{"compound": "HfZrTiNi3Sn3", "space_group": "Cm", "method": "PBE", "volume [Å³ per atom]": 18.7}
{"compound": "K2H6SnO6", "space_group": "R-3", "method": "PBE", "energy of formation [eV per atom]": -1.35}
{"compound": "indium sulfide In2S3", "system": "nanosheet", "method": "HSE06", "electron affinity [eV]": 5.62}
{"compound": "chromium nickel telluride CrNiTe2", "space_group": "P-3m1", "method": "PBE", "lattice constant a [Å]": 4.016, "lattice constant c [Å]": 5.743, "density [g/cm³]": 7.573, "mean distance to the nearest neighbour [Å]": 2.715, "shortest distance between two atoms [Å]": 2.703}